When the cesium radium indium telluride CsRaInTe3 (Cmcm) is calculated with DFT-PBE, the calculated band gap is 0.74 eV.
We ran DFT-r2SCAN on BaCuBSe3 (P21/c) and found that its calculated band gap is 1.54 eV.
We ran DFT-r2SCAN on the vanadium tungsten gallium boride VW4GaB2 (I4/mcm) and found that its calculated band gap is 0.00 eV.
When KNaFeO(PO4) (P21/m) is calculated with DFT-HSE06, the calculated band gap is 4.45 eV.
When NaPH2 (sodium phosphanide) (P21/m) is calculated with DFT-r2SCAN, the calculated band gap is 2.48 eV.
When the strontium copper indium nitride Sr8Cu3In4N5 (Immm) is calculated with DFT-PBE, the calculated band gap is 0.00 eV.
When the Co-Be-Al compound CoBe4Al (F-43m) is calculated with DFT-r2SCAN, the calculated band gap is 0.56 eV.
We ran DFT-HSE06 on LiBS2 (lithium metathioborate) (I-42d) and found that its calculated band gap is 3.33 eV.